Simulation summary

## tetragonal BaCdPF (No. 129), 300 K
r²SCAN results
frequency below which heat is carried in 100 nm grains (50%): 59 cm-1
frequency below which heat is carried in 100 nm grains (90%): 117 cm-1

## orthorhombic CuAlTiS₄ (No. 74), 300 K
r²SCAN results
frequency below which heat is carried in 100 nm grains (50%): 64 cm-1
frequency below which heat is carried in 100 nm grains (90%): 175 cm-1